Simulation summary

trigonal Be1 Cd1 S4 Zn2 [P3m1], sheared by +2.25% between the [1-100] and [0001] axes
functional: r2SCAN
elastic strain energy: 0.787 meV/atom
shear stress τ: 0.571 GPa

orthorhombic Si1 Sn1 [Pmma], biaxial ε_∥ = +2.4%, (001) plane
functional: OFR2
elastic strain energy: 10.30 meV/atom
average of the two in-plane principal stresses (tension taken as positive): 2.328 GPa

NaRa2O6Br [Fm-3m], -1% biaxial strain in the (001) plane
functional: r2SCAN
elastic strain energy: 1.398 meV/atom
average of the two in-plane principal stresses (tension taken as positive): -1.552 GPa

rhombohedral LaAlO3 [R-3c], +2.4% uniaxial strain along [1-100]
functional: PBEsol
elastic strain energy: 5.333 meV/atom
applied uniaxial stress (σ > 0 for tension): 6.878 GPa